Computed values

(Se4S2)(Se6)2 [P-1] | DFT (r2SCAN) | modulus of rigidity 5 GPa | Young's modulus of elasticity 14 GPa
Cd2Sn2AsP3 [C2] | r2SCAN+rVV10 | max. principal κ_L (300 K, BTE, r2SCAN) 12.71 W m⁻¹ K⁻¹ | κ_L enhancement of the isotopically pure crystal over natural abundance at 300 K in r2SCAN with van der Waals interactions 2.5 %
double perovskite Ba2ScNbO6 [Fm-3m] | DFT (r2SCAN) | B_0 160 GPa
CuBe4O4F [P3m1] | r2SCAN+U | 4-phonon to total scattering rate ratio τ_4ph⁻¹/τ_tot⁻¹ for heat-carrying modes (phonon BTE, r2SCAN+U, 300 K) 6.4 %
Ga3AlO6 [R3], carriers: electrons | PBEsol, with HSE06's band energies | relative contribution of acoustic phonons to the resistivity for conduction electrons, to the nearest 5 per cent 5 % | DOS effective mass m*_d of electrons with HSE06 band energies 0.30 mₑ
Ba3Zn7O10 [Pnnm] | a symmetry test for piezoelectricity | highest piezoelectric coupling k² for thickness-longitudinal vibration 0.0 % | maximum longitudinal piezoelectric strain coefficient 0.0 pC/N | magnitude of d_33 along [001] 0.0 pC/N | maximum longitudinal piezoelectric stress coefficient 0.00 C/m² | maximum e31,f 0.00 C/m² | largest g_33 over all crystal orientations 0.0 mV m/N
Ti7O9N2 [C2/m] | DFT (r2SCAN) | modulus of rigidity 104 GPa | Young's modulus of elasticity 265 GPa
V2I5Br [Pmmn] | r2SCAN+rVV10 | formation enthalpy -0.8 eV/atom
Y3CS [C2/m], spin-orbit: if heavy | r2SCAN with the coupling to phonons | γ (r2SCAN, with SOC correction if any) 5.34 mJ/(mol K²)
Be2GeSiN4 [Pmn21], temperature: 300 | DFT (r2SCAN) | max. principal κ_L (300 K, BTE, r2SCAN) 90.71 W m⁻¹ K⁻¹ | isotropic average of the lattice thermal conductivity tensor at 300 K without isotopic disorder (phonon Boltzmann equation, r2SCAN meta-GGA) 94.25 W m⁻¹ K⁻¹ | Γ_4ph/Γ_total of heat-carrying phonons at 300 K (r2SCAN, BTE) 1.2 % | phonon mean free path at which the normalized cumulative κ_L reaches 0.5 (BTE with r2SCAN, T = 300 K) 260.8 nm | lattice thermal conductivity κ_a at 300 K from r2SCAN BTE calculations 90.71 W m⁻¹ K⁻¹ | κ_ph(300 K) parallel to b from the Peierls–Boltzmann equation at the r²SCAN level 68.93 W m⁻¹ K⁻¹
half-Heusler LiAlGe(3 1 1) surface | DFT (r2SCAN) | surface formation energy 1.1 J/m2
RhPdBe2 [Fm-3m] | DFT (PBEsol) | volume 11 Å3/atom